DFT results

formula  symmetry  case  method  remark  result  lab value
LaNiO2  P4/mmm  Sc substituting for Ni, 1 in 8  r²SCAN  -  cell parameter a 3.982 Å; c 3.384 Å; average nearest-neighbor distance at the 4-coordinate dopant site 2.016 Å; volumetric strain based on volume per atom 2.065 %  -
Pb₃CdS₂Se₂  R-3m, rhombohedral  -  PBEsol  -  formation enthalpy -0.5 eV per atom  -
ZrS  P4/nmm, tetragonal  -  r²SCAN  -  cell parameter a 3.600 Å; c 5.552 Å  a = 3.55, c = 6.31 Å (tetragonal)
(100) AgZn₂BO₄ surface  I-42m, tetragonal  t_film = 9.5 Å  r²SCAN  -  mean distance to the closest neighbouring atom 1.703 Å; z_max − z_min of the slab's atomic positions 8.759 Å; smallest interatomic separation 1.431 Å  -
Cr₄Al  -  (110)-oriented film, roughly 9 Å in thickness, a {310} face of the cubic parent, outermost chromium substituted with vanadium  SOGGA  -  density of states within about 0.2 eV of the Fermi energy 0.829 states/eV per atom  -
Hf₂GaC  Cmcm, orthorhombic  -  PET-OMat-S (machine-learned potential)  -  V/N 16 Å³ per atom  -
NbMo₂Pt₄Al₄  Cm, monoclinic  -  HSEsol  doubtful: the average over energy may be far from the value at the Fermi level itself, and can even change the other way  density of states within about 0.4 eV of the Fermi energy 0.318 states/eV per atom  -
(111) RhIn₂ surface  Fm-3m, cubic  t_film = 10.9 Å  LDA+SOC  doubtful: it includes the strain energy of another functional's geometry  γ_surf 1.0 J/m^2  -
Fe6GaAl  P4/mmm  Pb substituting for Al, 1 in 4  SevenNet-l3i5 (machine-learned potential)  -  ΔE_sub 2.8 eV  -
La₅InTe₄  I4/m, tetragonal  neutral vacancy on the tellurium sublattice, calculated in a cell of 30 atoms  optB88-vdW  -  density of states within about 0.4 eV of the Fermi energy 0.556 states/eV per atom  -
ordered Hg₀.₂₅Zn₀.₇₅Te  Pmm2, orthorhombic  -  HSE06  -  formation enthalpy -0.5 eV per atom  -
Fe₅SiGe₂  I4/mmm, tetragonal  -  MACE-MPA-0 (machine-learned potential)  -  shear sound speed (polycrystalline) 3.261 km s⁻¹; Debye temperature from elastic constants 479.9 K  -
YbZn₂As₂  P-3m1, trigonal  neutral vacancy on the ytterbium sublattice, calculated in a cell of 30 atoms  r²SCAN  -  average outward relaxation of the first-neighbor shell around the defect -0.016 Å; maximum host-atom displacement 0.080 Å  -
δ-Al3Ni2  P-3m1  Bi substituting for Ni, 1 in 12  r²SCAN  -  ΔE_sub 4.6 eV  -
Ti₃Pd₂PtGe₂Si  Amm2, orthorhombic  -  HSE06  doubtful: it includes the strain energy of another functional's geometry  formation enthalpy -0.9 eV per atom  -
HfZrS3Se  C2/m  sheet, 3 layers  r2SCAN+D3(BJ)  -  conduction-band effective mass 0.41 m₀  -
(11-20) MgAgCl₃ surface  R-3, rhombohedral  t_film = 13.0 Å  r²SCAN  -  EA 3.8 eV  -
Au3Ag4In2  C2/m  (001) surface, 8.2 Å film  r2SCAN+SOC  -  WF 4.6 eV  -
(001) LaVO₄ surface  I4₁/a, tetragonal  t_film = 5.9 Å  r²SCAN  -  EA 3.4 eV  -
TiTa  P4/mmm  -  HSE03  -  calculated band gap 0.0 eV  -
BeHgS₂  I-42d, tetragonal  silver dopant on a beryllium site, 1/8 substitution  mBJ  doubtful  total spin moment per cell 1 μB  -
CuSbS  Pnma  (010) surface, 4.0 Å film  r²SCAN  -  mean distance to the closest neighbouring atom 2.276 Å; z_max − z_min of the slab's atomic positions 2.238 Å; smallest interatomic separation 2.174 Å  -
(11-20) Zr₄Sn₂CN surface  P-3m1, trigonal  t_film = 5.0 Å  HSE06  -  density of states within about 0.2 eV of the Fermi energy 0.500 states/eV per atom  -
(001) RuAl₈ surface  I4/mmm, tetragonal  t_film = 7.8 Å  r2SCAN+SOC  -  γ_surf 1.3 J/m^2  -